CuAgHf$_4$ (C2/m, monoclinic) by GGA-PBEsol → shortest interatomic distance 2.851 Å